DFT results

Zn2SSe (P-4m2, no. 115)
functional: SCAN
calculated band gap: 1.9 eV

SnSi (Pmma, no. 51)
functional: DFT (LDA)
bulk modulus B0: 65 GPa

sulphur (S) (P3_221, no. 154), uniaxial strain ∥ [1-100]: -3%
functional: hybrid DFT (HSE06)
calculated minimum direct band gap: 3.128 eV

Cd2SSe (P3m1, no. 156)
functional: HSE06@PBE
calculated minimum direct band gap: 1.633 eV

GeZrN2 (R-3m, no. 166)
functional: rVV10
remark: without LO-TO splitting
highest-frequency Γ mode without LO–TO splitting: 530 1/cm

PbFe2SnO6 (R3)
functional: PET-OMat-S (machine-learned potential)
remark: without LO-TO splitting
highest-frequency Γ mode without LO–TO splitting: 622 1/cm

In4PAs2Sb (R3m, no. 160)
functional: DFT-PBEsol
mass per unit volume: 5.447 g/cm³
average nearest-neighbor distance: 2.626 angstrom
cell length a: 4.342 angstrom
length of lattice vector c: 42.66 angstrom
average In-site bond length (4 nearest neighbors): 2.664 angstrom

rock-salt magnesium selenide (Fm-3m, no. 225), uniaxial strain ∥ [110]: +1.5%
functional: DFT (r2SCAN)
cell volume per atom: 21 Å³/atom